DFT results

compound & symmetry & case & method & remark & mean electron mass [electron masses] \\
\hline
Y$_2$Ga$_3$AlN$_6$ & P3m1 & at the lattice parameters of Sc$_2$Ga$_3$AlN$_6$ & DFT-PBEsol & - & 0.34 \\
matlockite-type lanthanum oxide chloride & - & (100) in-plane biaxial strain of +3% & LAK & - & 0.86 \\
GeSi3O8 & C2 & +2.4% biaxial strain in the (001) plane & DFT-r2SCAN & - & 0.59 \\
Ga$_4$AlP$_5$ & R3m & - & r2SCAN+rVV10 & - & 0.35 \\
Mo$_4$SSe$_7$ & P3m1 & (0001) in-plane biaxial strain of +2%, no out-of-plane cell relaxation & GFN1-xTB (tight binding) & - & 0.76 \\
Pb$_3$Ti$_2$SnO$_9$ & Pm & (001) in-plane biaxial strain of +2.25%, no out-of-plane cell relaxation & LDA+U & doubtful & 1.04 \\
Ga$_4$TeSe$_3$ & P3m1 & (0001) in-plane biaxial strain of +1%, no out-of-plane cell relaxation & PBE+D3 & - & 0.08 \\
Ag$_3$HBr$_2$ & P$\bar{3}$m1 & - & DFT-PBE & - & 0.26 \\
lithium bismuthate & R$\bar{3}$c & pressure: 7.5 GPa & DFT-PBEsol & - & 0.56 \\
SnGe$_3$Se$_3$Te & Pm & strained +1.8% in shear between [100] and [010] & DFT (LDA) & doubtful: the gap is so narrow that the bands may be inverted & 0.25 \\
InGa$_2$N$_3$ & P3m1 & strained +4.5% in shear between [11$\bar{2}$0] and [0001] & DFT-PBEsol & doubtful: the gap is so narrow that the bands may be inverted & 0.08 \\
Zn$_3$CdTe$_4$ & P6$_3$mc & - & DFT (LDA) & - & 0.08 \\